Computed values

Within rev-vdW-DF2, Al(CH$_3$)$_2$Cl$_2$ on Al-terminated D0₂₃-ZrAl$_3$(110) (remark: this method missed its lab check) is found to have a formation energy (against Al(s), CH4(g), HCl(g) and H2(g)) of -2.75 eV. Within RPBE//rev-vdW-DF2, SiCH₃ adsorbed on the NiSi (010) facet terminated by nickel and silicon (b axis shortest, c axis longest) (remark: the same calculation in rev-vdW-DF2 missed its lab check) is found to have a formation energy (against CH4(g), SiH4(g) and H2(g)) of -0.29 eV. Cp adsorbed on Si-terminated MnP-type RhSi(011) (axes b < a < c) precovered with 12.6 Si per nm² (surface cell area 1.58 nm²) was studied in rev-vdW-DF2 (remark: this method missed its lab check on clean surfaces; the search may have missed a lower arrangement of the layer), where its formation energy (against CH4(g) and H2(g)) equals 5.08 eV and its change in adsorption energy from the clean surface (positive if weaker) equals 0.09 eV. oxygen vacancy in amorphous In–Sn–O (In:Sn = 1:1) (O environment 2In + 1Sn, 4-site mean, E$_F$ at the conduction band edge, with respect to ½O$_2$) was studied in HSE06 hybrid DFT (remark: a learned potential made the glass; not checked against measurements), where its formation energy (charge +2) equals 1.80 eV. SiH3 adsorbed on Si-terminated PtSi(011) (axes b < a < c) precovered with 4.4 PF3 per nm² (surface cell area 1.58 nm²) was studied in RPBE//rev-vdW-DF2 (remark: the same calculation in rev-vdW-DF2 missed its lab check on clean surfaces; the layer rearranges into a lower form than its reference; an adsorbed state may be short-lived; the search may have missed a lower arrangement of the layer), where its formation energy (against SiH4(g) and H2(g)) equals -0.21 eV and its change in adsorption energy from the clean surface (positive if weaker) equals 0.39 eV. Within r2SCAN+rVV10//rev-vdW-DF2, adsorbed SiF$_2$I on Si/Ti-terminated Ti$_5$Si$_3$(0001) (remark: the same calculation in rev-vdW-DF2 missed its lab check; run without spin, with rev-vdW-DF2's change with spin added; the program warned about an electronic state; some starts fell apart, so it may be short-lived) is found to have a formation energy (against HF(g), SiH4(g), HI(g) and H2(g)) of -5.65 eV. chlorine incorporated in place of oxygen in an amorphous oxide of In, Ga and Zn in the atomic ratio 5:1:6 (substituting for O that had Zn neighbors at 1.94, 1.97 and 2.03 Å and one In at 2.10 Å, Fermi energy at the conduction band edge, with respect to ½Cl$_2$ and ½O$_2$) was studied in HSE06 (relaxed in HSE06) (remark: a learned potential made the glass; not checked against measurements; one site in one model; includes a lasting rearrangement of the glass), where its formation energy (charge +1) equals 1.25 eV. Within RPBE//rev-vdW-DF2, adsorbed CH$_3$CH(CH$_2$)CH$_3$ on Al/Ru-terminated RuAl(110) (remark: the same calculation in rev-vdW-DF2 missed its lab check) is found to have a formation energy (against CH4(g) and H2(g)) of 3.30 eV.